Simulation summary

Crystal & Case & Theory & Remark & Excess stress per surface in the direction of the 5.21 Å cell edge (positive values tensile) [N/m] & Excess in-plane normal force per unit width per face perpendicular to the 5.21 Å cell edge (positive in tension) [N/m] & Excess shear stress per face along the 5.21 Å cell edge (absolute value) [N/m] \\
\hline
slab model of the monoclinic Hf$_{0.5}$Zr$_{0.5}$O$_{2}$ (101) surface (P21/c, free-standing, 3 cation layers) & Hf and Zr in alternate planes, bare & r2SCAN+rVV10 & not checked against measurements; the film left that phase as it relaxed, and what it became depends on the search & -0.40 & 0.24 & 0.36 \\